Calculated properties

With GGA-PBEsol, we obtain for indium replacing silver (In_{Ag}) in monoclinic AgAl3 [C2/m, monoclinic] (substitution level 1/9) a substitutional energy of 0.73 eV. Calculations on tetragonal VCoNiSi6(1 0 0) surface [I4mm, tetragonal] (3.6 Å slab) with r²SCAN yield a DOS near EF (about ±0.2 eV) of 0.440 states/eV per atom. Calculations on tetragonal ZrTiO4 (zirconium titanate) [I41/a, tetragonal] with LDA yield a mean atomic volume of 10.4 Å³/atom. Calculations on L12 PtAu3 [Pm-3m] with GGA-PBEsol yield an enthalpy of formation of 0.04 eV/atom.